Calculated properties

K5CdP2I (space group P63/mmc) / r2SCAN meta-GGA / net magnetic moment μ 0.00 Bohr magnetons per atom
V3O4 (space group I41/amd, no. 141) / HSE06 hybrid DFT / calculated direct gap E_g^dir 1.44 eV / mass density 4.83 g/cm3 / energy relative to competing phases 4 meV atom⁻¹
NaMoSi2O6 (space group P-1, no. 2) / HSE06 hybrid DFT / calculated direct gap E_g^dir 3.81 eV
Zr3NbFe8 (space group P-4m2), (102) surface / r2SCAN+rVV10 / surface energy γ 2.77 J/m2
Ca4MgCdNiS7 (space group R3m, no. 160) / r2SCAN meta-GGA / max. atomic moment 1.48 μ_B / magnetization 0.00 T / energy gain of the FM state over the most stable alternative spin configuration -10 meV per magnetic atom
Fe3Co3Pt2 (space group Amm2, no. 38) / r2SCAN meta-GGA / max. atomic moment 3.23 μ_B / magnetization 1.80 T / abs((N_↑ − N_↓)/(N_↑ + N_↓)) at E_F 39 % / energy gain of the FM state over the most stable alternative spin configuration 177 meV per magnetic atom
PO2F (space group P21, no. 4) / r2SCAN+rVV10 / heat of formation -2.36 eV/atom
Mn4WN5 (space group I-4, no. 82) / r2SCAN meta-GGA / mass density 6.50 g/cm3 / energy relative to competing phases 29 meV atom⁻¹ / crystal binding energy relative to isolated atoms 5.06 eV/atom / density of states at the Fermi level 0.34 per eV per atom
Fe24AsSe3S20 (space group Cmm2, no. 35) / r2SCAN meta-GGA / heat of formation -0.50 eV/atom
ZnInSbPo (space group R3m, no. 160) / r2SCAN+rVV10 / heat of formation -0.18 eV/atom
BaGe2O4 (space group R-3, no. 148) / r2SCAN meta-GGA / mass density 4.29 g/cm3 / energy relative to competing phases 141 meV atom⁻¹ / crystal binding energy relative to isolated atoms 5.07 eV/atom
NbCrAs2 (space group P-3m1, no. 164) / r2SCAN meta-GGA / net magnetic moment μ 0.86 Bohr magnetons per atom